Formula & Symmetry & System & Method & Result \\
\hline
Ag$_3$F$_7$Hf & Cm & Cl replacing F ($\mathrm{Cl_{F}}$) (site 2 of 5), doped with 7.14% chlorine & HSE06 & calculated maximum gap around the Fermi energy 3.262 eV; calculated gap between the highest occupied and lowest unoccupied levels 3.262 eV \\
Mn$_4$Nb$_5$W (101) & P4/mmm & d$_{slab}$ = 12.0 Å & HSE06 & calculated energy band gap 0.00 eV \\